Computed values

1. Au4RbKCs2Se4 (Imm2, No. 44): r2SCAN harmonic mean of the directional hole effective masses 0.861 m_e, max. Γ phonon freq. (computed cell) 229.7 cm-1, mixing energy relative to CsRbAu2Se2 and CsKAu2Se2 in the Amm2 structure 0.281 meV per atom
2. GaKGeSe4 (I-4, No. 82): r2SCAN (remark: doubtful) harmonic mean of the directional hole effective masses 1.672 m_e
3. Mg4OTe3 (R3m, No. 160): N12 harmonic mean of the directional hole effective masses 0.382 m_e
4. PtHgF6 (R-3): LDA+U harmonic mean of the directional hole effective masses 2.709 m_e
5. Sn2Ge2Te3Se5 (P1, No. 1): HISS harmonic mean of the directional hole effective masses 0.421 m_e, mixing energy relative to SnGeSe4 and SnGeTe4 in the P-42c structure 6.761 meV per atom
6. CuCs3FrBr3 (Amm2, No. 38): r2SCAN (remark: doubtful) harmonic mean of the directional hole effective masses 2.309 m_e
7. Al2Ga2PSb3 (Fmm2, No. 42): LDA harmonic mean of the directional hole effective masses 0.152 m_e
8. Ag2LiAsTeSe3 (P1): HISS+SOC harmonic mean of the directional hole effective masses 0.338 m_e, mixing energy relative to Ag2LiAsSe4 and Ag2LiAsTe4 in the I-4 structure 3.340 meV per atom
9. GaAuSe2 (P4_2/m, No. 84): mTASK (remark: doubtful) harmonic mean of the directional hole effective masses 0.823 m_e
10. AgSr2LiO4 (P4/mmm, No. 123): r2SCAN (remark: doubtful: two programs disagree under PBEsol) harmonic mean of the directional hole effective masses 1.016 m_e
11. ZnCa2O3 (P2_1/m, No. 11): r2SCAN (remark: doubtful) harmonic mean of the directional hole effective masses 1.096 m_e
12. Ca4P2ClI (R-3m): r2SCAN harmonic mean of the directional hole effective masses 0.772 m_e
13. SrCd2F6 (P-31m): PBEsol harmonic mean of the directional hole effective masses 3.664 m_e, Hill-averaged shear modulus GH 19.04 GPa, aggregate Young's modulus Y (VRH) 51.69 GPa, C11 96.72 GPa, C12 60.61 GPa, C13 52.92 GPa
14. AgScS2 (P3m1): r2SCAN harmonic mean of the directional hole effective masses 0.481 m_e, Hill-averaged shear modulus GH 20.41 GPa, aggregate Young's modulus Y (VRH) 56.11 GPa, C11 114.4 GPa, C12 47.96 GPa
15. AgYNa2Br6 (R3, No. 146): HSE06 (remark: doubtful) harmonic mean of the directional hole effective masses 2.982 m_e
16. Al4PAs2Sb (I-4, No. 82): PBEsol harmonic mean of the directional hole effective masses 0.247 m_e, Hill-averaged shear modulus GH 37.61 GPa, aggregate Young's modulus Y (VRH) 95.67 GPa, C11 104.4 GPa, C12 52.65 GPa